Simulation summary

rev-vdW-DF2 run on Mo(CO)6 adsorbed on bare Pd(111), coverage 0.95 per nm², intact (remark: the same calculation in r2SCAN+rVV10 missed its lab check; at best metastable, as a reacted form is lower in r2SCAN+rVV10) finished: adsorption energy (negative if bound) = -2.25 eV
r2SCAN ΔSCF run on In-Zn-O in the amorphous phase (In:Zn at. ratio 1:2), O atom (neighbours Zn at 1.90 Å (which has 5 O), Zn at 1.99 Å (5 O), In at 2.12 Å (6 O), In at 2.27 Å (5 O)), melt-quench model no. 7, without defects (remark: not checked against measurements; a learned potential made the glass) finished: O 1s XPS binding energy shift vs. the mean over O atoms in the defect-free film = 0.01 eV
r2SCAN+rVV10 run on initially bare Rh(111), after adsorbing 16.1 O per nm², 0.75 nm² cell (remark: r2SCAN+rVV10's magnetism here may be an artefact) finished: back bonds broken per computational cell = 0
RPBE on rescaled PBEsol geometries run on molybdenum (Mo) in #229, lead as a solute on the (110) face, unreconstructed vicinal (5 4 -1) surface, steps along [1-11], terrace width 11.5 Å, one Pb per 8.1 Å of step length, relative to Pb substituting for a surface-layer Mo atom at the terrace center (remark: not checked against measurements; the guest largely left this site as it relaxed) finished: site energy of the solute embedded in the lower terrace in place of a top-layer molybdenum atom at the step foot = 1.42 eV